Q: What does r2SCAN+rVV10 give for Si(OEt)4 adsorbed on Ir(111), with a quarter layer of O in fcc hollows (2×2) (molecularly adsorbed at 0.98 per nm²) (remark: not checked against measurements; at best metastable, as a reacted form is lower in r2SCAN+rVV10)?
A: The adsorption energy (negative if bound) is -1.52 eV.

Q: What does RPA+rSE@PBEsol//r2SCAN+rVV10 give for HNMe2 adsorbed on fluorinated α-Al2O3(0001), with 15.3 bridging F per nm² (molecularly adsorbed at 0.73 per nm²) (remark: not checked against measurements)?
A: The adsorption energy (negative if bound) is -0.22 eV.

Task: estimate the rev-vdW-DF2//r2SCAN+rVV10 result for pyridine adsorbed on Si0.5Ge0.5(100), with OH on each dimer's Si and H on its Ge, on alternate sides of the row (molecularly adsorbed at 0.82 per nm²) (remark: not checked against measurements; one random arrangement of the alloy).
Answer: adsorption energy (negative if bound) -0.77 eV

Task: estimate the ωB97M-V//r2SCAN+rVV10 result for SiMeCl3 adsorbed on Si(100)-(2×1), with one H on each dimer atom (molecularly adsorbed at 0.85 per nm²) (remark: not checked against measurements).
Answer: adsorption energy (negative if bound) -0.42 eV

Q: What does ωB97M-V//r2SCAN+rVV10 give for SiMe2(NMe2)2 adsorbed on amorphous SiO2 with 4.1 F per nm² (molecularly adsorbed at 0.69 per nm²) (remark: not checked against measurements; one small patch, and a learned potential made the glass; the surface is metastable, as it has a lower form)?
A: The adsorption energy (negative if bound) is -0.76 eV.

Task: estimate the rev-vdW-DF2 result for SiF₄/O-terminated TiN(111), O filling the next N layer, one in three O bearing H (molecularly adsorbed at 1.08 per nm²) (remark: not checked against measurements; an idealized termination).
Answer: adsorption energy (negative if bound) -0.44 eV

Q: What does rev-vdW-DF2//r2SCAN+rVV10 give for InMe3 adsorbed on fluorinated anatase TiO2(101), with 5.2 terminal F and 5.2 bridging F per nm² (molecularly adsorbed at 0.86 per nm²) (remark: not checked against measurements; its spin isn't that in which it was relaxed; the gap nearly closes, so it's sensitive to the cell and method; at best metastable, as a reacted form is lower in r2SCAN+rVV10)?
A: The adsorption energy (negative if bound) is -0.60 eV.

Task: estimate the HSE06-D3//r2SCAN+rVV10 result for amorphous HfO₂ with 6.7 F per nm², with adsorbed NH₂ (molecularly adsorbed at 0.84 per nm²) (remark: not checked against measurements; one small patch, and a learned potential made the glass; the surface is metastable, as it has a lower form; a bond of the surface opens).
Answer: adsorption energy (negative if bound) -1.31 eV

Task: estimate the r2SCAN+rVV10 result for adsorbed MoCl₅ on a bare monoclinic WO₃ (001) surface (molecularly adsorbed at 0.92 per nm²) (remark: not checked against measurements).
Answer: adsorption energy (negative if bound) -1.42 eV

Q: What does rev-vdW-DF2//r2SCAN+rVV10 give for TMGa on the bare InP(110) surface (molecularly adsorbed at 0.68 per nm²) (remark: the same calculation in r2SCAN+rVV10 missed its lab check; at best metastable, as a reacted form is lower in r2SCAN+rVV10)?
A: The adsorption energy (negative if bound) is -0.99 eV.

Q: What does rev-vdW-DF2 give for adsorbed MoO₂Cl₂ on bare Ti(0001) (molecularly adsorbed at 0.84 per nm²) (remark: the same calculation in r2SCAN+rVV10 missed its lab check; the program warned about an electronic state; partly dissociated, with a bond stretched by over 18%)?
A: The adsorption energy (negative if bound) is -9.36 eV.

Q: What does rev-vdW-DF2 give for adsorbed HN(CH₃)₂ on Si-terminated NbSi₂(101̄2) (remark: this method missed its lab check)?
A: The adsorption energy (negative if bound) is -1.17 eV and the formation energy (against CH4(g), NH3(g) and H2(g)) is 0.72 eV.